Calculated properties

Calculations on IrNiRe (Ama2, no. 40) with r2SCAN yield an atomic volume of 13.1 Å^3/atom.

With PBE, we obtain for BiCl₄Tl (C2/c, no. 15) an E_form of -1.07 eV per atom.

With PBEsol, we obtain for Co₂PaSi₂ (I4/mmm, no. 139) a Hubbard-I promotion energy of an f electron into empty conduction states of 0.8 eV.

With r2SCAN, we obtain for H₄Mg₂Ni₃O₁₀ (P1, no. 1) (NSP calculation) a B0 of 155 GPa.

With r2SCAN+rVV10, we obtain for BiI₂Sn (R-3m, no. 166) a computed bandgap of 0.43 eV.

With r2SCAN, we obtain for B₂CaPdRh₂ (Cmmm, no. 65) an atomic volume of 13.3 Å^3/atom.

With r2SCAN, we obtain for BCuLi₂N₂ (P-3m1, no. 164) a total magnetic moment per atom of 0.00 μB per atom.

Calculations on C₅H₄OS₂Br₂ (C2/c, no. 15) with r2SCAN+D4 yield a D_calc of 2.41 g/cm³ and an energy above the lowest-energy combination of other phases of 213 meV per atom.

Calculations on IrLiSnZr (F-43m, no. 216) with r2SCAN yield a D_calc of 9.64 g/cm³, an atomisation energy per atom of 4.87 eV per atom and a DOS at EF of 0.459 per eV per atom.

Calculations on cubic spinel cadmium indate with r2SCAN+rVV10 yield an E_form of -1.75 eV per atom.

With r2SCAN, we obtain for Al₂GdNi (Cmcm, no. 63) a D_calc of 6.22 g/cm³, an energy above the lowest-energy combination of other phases of -25 meV per atom, an atomisation energy per atom of 4.60 eV per atom and a DOS at EF of 0.45 per eV per atom.

With r2SCAN+rVV10, we obtain for KAlTe2 (I-42d) a computed bandgap of 2.67 eV.

With HSE06, we obtain for OPbSe₂Th (P4/nmm, no. 129) a computed direct band gap of 1.33 eV.

Calculations on Fe₂GeNi₃O₈ (R3m, no. 160) with r2SCAN yield an E_form of -1.53 eV per atom.

With r2SCAN, we obtain for rhodium oxyhydroxide (RhO₂H) (Pnnm, no. 58) (NSP calculation) a shear modulus μ of 100 GPa and a Young's modulus of 265 GPa.

Calculations on CaFe₂N₃ (Cmc2₁, no. 36) with r2SCAN yield an E_form of -0.45 eV per atom.